First-principles data

* hydroxylated (-111) facet of m-HfO2 bearing 2.3 terminal and 2.3 bridging OH groups plus 2.3 adsorbed H2O per nm², surface Hf atom (bonded to 7 O; 2.0 Å below the adsorbate-free surface's top heavy atom) beside reacted HCl (split into Cl (on Hf) and H (on O)), surface concentration Γ = 0.76 nm⁻²: r2SCAN+rVV10 (remark: other products may be lower) Hf-O bond length (min) 2.04 Å, distance from Hf to its farthest bonded O neighbor 2.28 Å